Calculated properties

HfMoCo2Si4 (space group Pmmm) | vdW-DF-cx | electronic DOS in a window of about ±0.2 eV centered on the Fermi energy: 0.567 states/eV per atom
NaSeO2F (space group P21/m) | DFT-r2SCAN | effective mass of electrons: 1.68 m₀
Sn2InPd3 (space group #187), external pressure of 4 GPa | DFT (LDA) | electronic DOS in a window of about ±0.2 eV centered on the Fermi energy: 0.490 states/eV per atom
ThNaKCl6 (space group #8) | N12-SX | theoretical minimum direct band gap: 6.785 eV
LiYBaTe3 (space group #11) | DFT-PBEsol | formation energy: -1.47 eV atom⁻¹
TlInH6 (space group #225) | DFT (LDA) | theoretical E_gap: 0.00 eV
CdZn3Mg4Se8 (space group #5) | PET-MAD-S 1.6 (machine-learned potential) | V/N: 25.2 Å^3/atom
MnKFrF5 (space group #47), shear strain of +1.8% between the [001] and [100] directions | DFT-PBEsol (remark: doubtful) | reciprocal of the direction-averaged inverse hole effective mass: 2.050 m₀